We ran DFT (r2SCAN) on Pt2ZnAl [I4/mmm, tetragonal] and found that its first-neighbor distance r(Pt–Al) is 2.67 Å and its first-neighbor distance r(Pt–Zn) is 2.67 Å.
We ran DFT (r2SCAN) on Hf4MnCu [P4/mmm] and found that its magnetic moment at the Mn site is 3.74 μB.
We ran hybrid DFT (HSE06) on Sc5MoN6 [C2/m, monoclinic] and found that its calculated min. direct gap is 0.65 eV.
We ran r2SCAN+rVV10 on Ba2TiSe4 [I4/mmm] and found that its shear modulus G is 26.3 GPa, its Young's modulus E is 68.0 GPa, its Poisson's ratio σ is 0.29, its ρ is 5.29 g/cm³, its K is 54.6 GPa and its universal elastic anisotropy index is 0.31.
When HgPu2O2 [I4/mmm, tetragonal] is calculated with DFT (r2SCAN), the reflectance (λ = 450 nm) is 24 %, the reflectance (λ = 550 nm) is 43 %, the reflectance (λ = 633 nm) is 51 % and the reflectance (λ = 650 nm) is 53 %.
When V3WRu2 [P4/mmm, tetragonal] is calculated with DFT (r2SCAN), the ΔEf is -0.3 eV per atom.
When Sc3HfGeSi7 [Pmm2, orthorhombic] is calculated with DFT (r2SCAN), the per-atom electron population of the occupied Ge(4p) states is 2.9, the DOS-weighted average of E − EF over occupied Ge 4p states is -3.24 eV, the per-atom electron population of the occupied Si(3p) states is 2.8 and the DOS-weighted average of E − EF over occupied Si 3p states is -3.42 eV.
When MgAg4 [C2/m, monoclinic] is calculated with DFT (r2SCAN), the average Bader volume per Mg atom is 6.3 Å3 and the average Bader volume per Ag atom is 20.3 Å3.